DFT results

SnGe2O6 (P4_2/mnm) by r2SCAN -> net spin moment 0.0 Bohr magnetons per atom
BiBaCs (Pnma) by r²SCAN+rVV10 -> net spin moment 0.0 Bohr magnetons per atom
Ca3Si2As4 (P2_1/c) by r2SCAN -> net spin moment 0.0 Bohr magnetons per atom
ZnFe7 (P4/mmm) by r2SCAN -> net spin moment 2.3 Bohr magnetons per atom